Calculated properties

compound & case & method & remark & quadrupole coupling C_Q of ⁶⁷Zn [MHz] \\
\hline
non-crystalline In–Ga–Zn oxide with [In]:[Ga]:[Zn] = 3:1:2 & Zn atom (bonded to 4 O; to 5 O without the defect; 2.66 Å from the defect) at an O vacancy holding one H (charge -1; as H on metal; the missing O was bonded to 2 In and 2 Zn; nearest metals In at 1.3 Å, In at 1.7 Å, In at 2.8 Å, Zn at 3.8 Å and Ga at 3.8 Å) & LAK on r2SCAN geometries & such values missed their lab check; a learned potential made the glass; metals trap two of the electrons, and in HSE06 such forms are almost never as stable as charge +1 & -14.8 \\